First-principles data

H-terminated Si(110) (one H per surface Si atom), etch step (*Si)(*SiH)2SiCl + HCl(g) → (*SiH)2SiCl2 + *SiH (HCl breaking the Si-Si back bond), supercell cross-section 1.25 nm² by HSE06-D3(BJ)//r²SCAN+rVV10 (remark: not checked against measurements) -> ΔE_ads prior to reaction (< 0 when bound) -0.20 eV, product energy relative to the separated reactants -0.36 eV